Calculated properties

At the LDA level, a neutral Ti vacancy (V$_{\mathrm{Ti}}$) in TiWAl$_6$ (P4/mmm) (supercell of 32 atoms) shows a density of states N(E) averaged over approximately E$_F$ ± 0.4 eV of 0.420 states/eV per atom.
At the PBE+D3(BJ) level, Ti$_2$WMoS$_8$ (P3m1) (remark: doubtful) shows a density of states N(E) averaged over approximately E$_F$ ± 0.4 eV of 0.199 states/eV per atom.
According to LAK, a substitutional Mn impurity at the Cu site (Mn$_{\mathrm{Cu}}$) (site 1 of 2) in famatinite-type Cu$_3$AsSe$_4$ (sublattice concentration 1/12) has a density of states N(E) averaged over approximately E$_F$ ± 0.4 eV of 0.350 states/eV per atom, a spin polarization near E$_F$ of -3.89 %, a net magnetic moment of the simulation cell (spin only) of 3.881 Bohr magnetons and a largest local magnetic moment (spin contribution) of 4.037 Bohr magnetons.
According to SCAN, NbMo$_2$ (P$\bar{3}$m1) has a density of states N(E) averaged over approximately E$_F$ ± 0.4 eV of 0.551 states/eV per atom.
At the GGA-PBEsol level, a neutral V vacancy in VTaC2 (I41/amd) (32-atom cell) shows a density of states N(E) averaged over approximately E$_F$ ± 0.4 eV of 0.419 states/eV per atom.
According to LDA, Sn$_4$Ge$_5$Si$_5$ (P1) has a density of states N(E) averaged over approximately E$_F$ ± 0.4 eV of 0.053 states/eV per atom.
According to GGA-PBE, RuRhAl$_2$ (P4/mmm) (remark: doubtful) has a density of states N(E) averaged over approximately E$_F$ ± 0.4 eV of 0.393 states/eV per atom.
According to LDA, alpha-ThSi2-type LaSi2 (I41/amd) has a density of states N(E) averaged over approximately E$_F$ ± 0.4 eV of 0.499 states/eV per atom.
At the LDA (VWN) level, a substitutional Br impurity at the S site (Br$_{\mathrm{S}}$) (site 2 of 4) in Mo$_3$VS$_8$ (P$\bar{6}$m2) (12.5% Br-doped) (remark: doubtful) shows a density of states N(E) averaged over approximately E$_F$ ± 0.4 eV of 0.101 states/eV per atom.
According to GFN1-xTB (tight binding), a sheet of Nb3SnSe2S6 has a density of states N(E) averaged over approximately E$_F$ ± 0.4 eV of 0.825 states/eV per atom.
At the GGA-PBE level, NbWS$_2$Se$_2$ (P$\bar{6}$m2) shows a density of states N(E) averaged over approximately E$_F$ ± 0.4 eV of 0.395 states/eV per atom.
According to GGA-PBEsol, a substitutional Ga impurity at the Si site (Ga$_{\mathrm{Si}}$) (next to 2 Si and 4 Ti) in HfTi$_3$Si$_8$ (C2) (sublattice concentration 1/24) has a density of states N(E) averaged over approximately E$_F$ ± 0.4 eV of 0.266 states/eV per atom.
At the LDA level, Mg$_3$Ru$_2$ (P4$_1$32) shows a density of states N(E) averaged over approximately E$_F$ ± 0.4 eV of 0.542 states/eV per atom.
According to LAK, a substitutional Zn impurity at the Co site (Zn$_{\mathrm{Co}}$) in CoCuSn$_2$ (P$\bar{3}$m1) (25% Zn-doped) has a density of states N(E) averaged over approximately E$_F$ ± 0.4 eV of 0.494 states/eV per atom.
According to GFN1-xTB (tight binding), a substitutional P impurity at the S site (P$_{\mathrm{S}}$) (site 6 of 7) in NbMo$_3$S$_7$Se (P3m1) (sublattice concentration 1/21) (remark: doubtful: it relaxed to a cell whose proportions differ from the given one's by over 8%) has a density of states N(E) averaged over approximately E$_F$ ± 0.4 eV of 0.361 states/eV per atom.
According to GGA-PBE, PdPtTe2Se2 (P3m1) has a density of states N(E) averaged over approximately E$_F$ ± 0.4 eV of 0.384 states/eV per atom.